1. interstitial H near the interface of SiO2 on the polar faces of 4H-SiC, 2.0 Å into the amorphous SiO2 from interface 2, the C face, (000-1), of 4H-SiC against SiO2, bonded to 1 O at charge +1, bonded to 1 C at charge -1: HSE06 (remark: one site in one model; a metastable level; the H stays a proton, with its electrons on the stack's own atoms; its depth differs with its charge; this method missed its lab check; includes rebonding) E_vert(0 → -1) − E_V in 4H-SiC 2.93 eV, energy gained by relaxing the defect in charge state -1 from the geometry of charge state 0 1.61 eV, ΔQ (0/-1) 5.7 amu^½ Å